| Formula | Space group | System | Method | Remark | Axial hyperfine parameter b of ⁹¹Zr (defined by A∥ = a + 2b) [MHz] |
|---|---|---|---|---|---|
| HfZrO4 | Pc, no. 7 | defect pair of a F dopant on an O site and a Sr dopant on a Hf site (FO–SrHf), polar orthorhombic phase, Hf and Zr in alternate (001) planes, charge 0, spin 1/2, on the O site with 2 Hf and 1 Zr at a mean 2.11 Å, about C1 symmetry, nucleus: Zr with 7 O at 2.06 to 2.21 Å, 3.18 Å from the atom with the most spin | r²SCAN on HSE06 geometries | this charge is never the stable one; the defect's images may have set the spin's place; the isotropic part lacks core polarization; in a test radical the isotropic part was over 25% off the all-electron value | 0.35 |
| baddeleyite (ZrO2) | - | Os dopant on a Zr site (OsZr), charge 0, spin 1, about C1 symmetry, nucleus: Zr with 7 O at 2.05 to 2.26 Å, 3.19 Å from the atom with the most spin | PBEsol on HSE06 geometries | hardly checked against measurements for such a metal; the isotropic part lacks core polarization | -0.95 |
| zircon-type ZrSiO4 | - | defect pair of an Al dopant on a Si site and a N dopant on an O site (AlSi–NO), charge +3, spin 1/2, about C1 symmetry, nucleus: Zr with 8 O at 2.08 to 2.65 Å, 3.44 Å from the atom with the most spin | PBEsol on HSE06 geometries | the isotropic part lacks core polarization | -2.21 |
| wurtzite AlN | P63mc, no. 186 | defect pair of a C dopant on a N site and a Zr dopant on an Al site (CN–ZrAl), charge +1, spin 1/2, about C3v symmetry, nucleus: Zr with 3 N at 2.04 Å and 1 C at 2.10 Å, part of the defect, 2.1 Å from the atom with the most spin | r²SCAN on HSE06 geometries | the isotropic part lacks core polarization; in a test radical the isotropic part was over 25% off the all-electron value | -21.8 |
| monoclinic HfO2 | P21/c | Ba on Hf's site next to Zr on Hf's site, charge -1, spin 1/2, about C1 symmetry, nucleus: Zr with 7 O at 1.93 to 2.28 Å, part of the defect, 4.68 Å from the atom with the most spin | r²SCAN on HSE06 geometries | this charge is never the stable one; the isotropic part lacks core polarization; in a test radical the isotropic part was over 25% off the all-electron value | -0.08 |
| alpha-Al2O3 | R-3c, no. 167 | defect pair of a Hf dopant on an Al site and a Zr dopant on an Al site (HfAl–ZrAl), charge +1, spin 1/2, about C3 symmetry, nucleus: Zr with 6 O at 2.02 to 2.18 Å, part of the defect and with the most spin | DD-PBE0 on HSE06 geometries | hardly checked against measurements for such a metal; the orbital term is left out, and may be large; the isotropic part lacks core polarization | -10.6 |